First-principles data

HSE06 gives PbAlBHfSe6 (space group R3) (remark: doubtful: the cell and its end members may not have kept one structure) a mixing enthalpy with respect to R-3 PbB2HfSe6 and R-3 PbAl2HfSe6 of 48.65 meV/atom.